First-principles data

## CH3CHCHC(CH3)O adsorbed on Al/Cu-terminated θ-CuAl2(101)
detailed balance with unit sticking on rev-vdW-DF2 results
remark: this method missed its lab check on binding energies
desorption rate constant at 200 °C, log10(k/s⁻¹): 0.1
desorption rate constant at 300 °C, log10(k/s⁻¹): 3.3
desorption rate constant at 400 °C, log10(k/s⁻¹): 5.5